DFT results

Calculations on an O interstitial defect in α-Sb₂Te₃ with HSE06 yield a d_min(O–Te), q = 0 of 1.94 angstrom and a d_min(O–Sb), q = -2 of 2.13 angstrom.